{"formula": "Ti4Co5Al", "sg": "P4/mmm", "xc": "r²SCAN", "magnetisation μ0M [T]": 0.35, "spin polarisation at the Fermi level [%]": 73}